Simulation summary

With PET-OMAD-S (machine-learned potential), we obtain for Ga2Ti6BC [C2/m] a transverse speed of sound in a polycrystal of 4.057 km/s and an elastic Debye temperature of 553.8 K. Calculations on BaSrPb4Te6 [C2/m] with PET-OMat-S (machine-learned potential) yield a transverse speed of sound in a polycrystal of 1.563 km/s and an elastic Debye temperature of 155.3 K. With PET-OMat-S (machine-learned potential), we obtain for Cs2PuBr5Cl [Cm] a transverse speed of sound in a polycrystal of 0.781 km/s and an elastic Debye temperature of 76.14 K. Calculations on ordered MoAs0.25P1.75 [P3m1] with PET-OMAD-S (machine-learned potential) yield a transverse speed of sound in a polycrystal of 3.348 km/s and an elastic Debye temperature of 439.8 K. With MACE-MPA-0 (machine-learned potential), we obtain for BaCdSnO4 [Pmc21] a transverse speed of sound in a polycrystal of 2.351 km/s and an elastic Debye temperature of 308.9 K. Calculations on B4PAs2Sb [R3m] with PBEsol yield a transverse speed of sound in a polycrystal of 4.821 km/s and an elastic Debye temperature of 653.6 K. Calculations on GaAlZn3CdAu2S8 [P1] with PBEsol yield a transverse speed of sound in a polycrystal of 2.175 km/s and an elastic Debye temperature of 265.8 K. Calculations on Ba3SrO3 [R3m] with MACE-MPA-0+D3(BJ) (machine-learned potential) yield a transverse speed of sound in a polycrystal of 1.471 km/s and an elastic Debye temperature of 157.8 K. With PBEsol, we obtain for Ba4ZrSnO8 [Cmmm] a transverse speed of sound in a polycrystal of 2.999 km/s and an elastic Debye temperature of 391.7 K. Calculations on TiLaBN [P4/nmm] with PBEsol yield a transverse speed of sound in a polycrystal of 3.284 km/s and an elastic Debye temperature of 444.4 K. Calculations on Al5CoMo [P4/mmm] with PBEsol yield a transverse speed of sound in a polycrystal of 3.929 km/s and an elastic Debye temperature of 532.0 K. With PET-MAD-S 1.6 (machine-learned potential), we obtain for ZnCd2MgTe4 [Pmm2] a transverse speed of sound in a polycrystal of 1.711 km/s and an elastic Debye temperature of 178.1 K. Calculations on CuAgCdGeS3Se [P1] with LC-ωPBE yield a transverse speed of sound in a polycrystal of 2.207 km/s and an elastic Debye temperature of 265.6 K. With PBEsol, we obtain for wurtzite GeC [P63mc] a transverse speed of sound in a polycrystal of 5.103 km/s and an elastic Debye temperature of 733.4 K. Calculations on AuTa [Pmmn] with LDA yield a transverse speed of sound in a polycrystal of 2.075 km/s and an elastic Debye temperature of 270.3 K. With PBEsol, we obtain for Al2GaScInN5 [Cm] a transverse speed of sound in a polycrystal of 3.900 km/s and an elastic Debye temperature of 563.5 K. Calculations on CaSr2Ra3Se3Te3 [Cm] with PET-MAD-S 1.6 (machine-learned potential) yield a transverse speed of sound in a polycrystal of 1.797 km/s and an elastic Debye temperature of 177.6 K. Calculations on Ti3GaN4 [Pm-3m] with PET-OMAD-S (machine-learned potential) yield a transverse speed of sound in a polycrystal of 5.521 km/s and an elastic Debye temperature of 866.3 K. Calculations on K5H4F [Immm] with PBEsol yield a transverse speed of sound in a polycrystal of 2.679 km/s and an elastic Debye temperature of 318.9 K. With PBEsol, we obtain for CdZn3TeSSe2 [Amm2] a transverse speed of sound in a polycrystal of 2.045 km/s and an elastic Debye temperature of 235.6 K. With MACE-MPA-0 (machine-learned potential), we obtain for Nb4VW3Al4 [P2/m] a transverse speed of sound in a polycrystal of 2.970 km/s and an elastic Debye temperature of 387.8 K. Calculations on ZnCuAgSiTe3Se [P1] with PET-OMat-S (machine-learned potential) yield a transverse speed of sound in a polycrystal of 1.888 km/s and an elastic Debye temperature of 208.4 K. Calculations on PdPtRhSc [Pmmm] with HSE06 yield a transverse speed of sound in a polycrystal of 2.643 km/s and an elastic Debye temperature of 354.3 K. Calculations on MnGeF6 [P-1] with PBEsol yield a transverse speed of sound in a polycrystal of 2.485 km/s and an elastic Debye temperature of 340.5 K. Calculations on AgLaCaTe3 [P2_1/m] with PBEsol yield a transverse speed of sound in a polycrystal of 1.879 km/s and an elastic Debye temperature of 200.0 K. Calculations on BiIn4P3 [P-43m] with r²SCAN yield a transverse speed of sound in a polycrystal of 2.232 km/s and an elastic Debye temperature of 242.5 K. With rigid-ion Morse (force field), we obtain for ZnMgCa4O6 [C2/m] a transverse speed of sound in a polycrystal of 3.880 km/s and an elastic Debye temperature of 561.6 K. With PBEsol, we obtain for Al3P2As [P3m1] a transverse speed of sound in a polycrystal of 3.932 km/s and an elastic Debye temperature of 470.7 K. With PBEsol, we obtain for NiZr3N [Cmcm] a transverse speed of sound in a polycrystal of 3.392 km/s and an elastic Debye temperature of 449.7 K. With r²SCAN, we obtain for InAlPSb [P-4m2] a transverse speed of sound in a polycrystal of 2.714 km/s and an elastic Debye temperature of 298.7 K. With PET-MAD-S 1.6 (machine-learned potential), we obtain for Lu3K3Se2S4 [C2/m] a transverse speed of sound in a polycrystal of 2.376 km/s and an elastic Debye temperature of 264.9 K. Calculations on Ga5P3Se3 [Pmm2] with PBEsol yield a transverse speed of sound in a polycrystal of 2.675 km/s and an elastic Debye temperature of 315.5 K.